compound  symmetry  system  functional  remark  unpaired electron count at charge +2  unpaired electron count at charge +1  unpaired electron count at charge 0
HfZrO₄  P2₁, #4  magnesium interstitial, an ordered alloy  r2SCAN meta-GGA  a lower state may be missing  0.0  1  0.0